First-principles data

crystal & space group & case & theory & remark & result \\
\hline
LiErHg$_{2}$ & Fm$\bar{3}$m, cubic & - & r2SCAN & 4f moments left out & magnetic moment 0.00 μB/atom \\
SbSiSe$_{3}$ & P$\bar{3}$1m, trigonal & - & HSE06+D3 & - & calculated least direct gap 0.79 eV; density 5.17 g/cm³; energy above competing phases 37 meV/atom \\
SrCuPt$_{2}$O$_{6}$ & Cmmm, orthorhombic & - & r2SCAN+U & - & bulk modulus 186 GPa \\
AuO & Pbcn, orthorhombic & - & r2SCAN & - & bulk modulus 102 GPa \\
CaHf$_{2}$O$_{2}$N$_{2}$ & R$\bar{3}$m, rhombohedral & - & HSE06 & - & calculated band gap 3.03 eV \\
Ra$_{6}$Hf$_{5}$TiO$_{18}$ & C2/m, monoclinic & - & r2SCAN, of the electrons alone, at long wavelengths & - & birefringence 0.002; refractive index 2.154 \\
sulvanite-type Cu3VTe4 & P-43m & temperature: 300, mass of: V, mass: 180.9 & Boltzmann equation in r2SCAN, with V's mass set to 180.9 & - & mean lattice thermal conductivity at 300 K by the Boltzmann equation in r2SCAN, with one element's mass changed 5.80 W/(m K); lattice thermal conductivity in its best direction at 300 K by the Boltzmann equation in r2SCAN, with one element's mass changed 5.80 W/(m K); lattice thermal conductivity in its worst direction at 300 K by the Boltzmann equation in r2SCAN, with one element's mass changed 5.80 W/(m K); ratio of the best direction's lattice thermal conductivity to the worst's at 300 K by the Boltzmann equation in r2SCAN, with one element's mass changed 1.00; mean lattice thermal conductivity with one isotope of each element at 300 K by the Boltzmann equation in r2SCAN, with one element's mass changed 5.87 W/(m K); mean width of the phonons, as a share of their frequency, at 300 K by the Boltzmann equation in r2SCAN, with one element's mass changed 1.09 % \\
NOF & Pnma, orthorhombic & - & r2SCAN+rVV10 & - & magnetic moment 0.00 μB/atom \\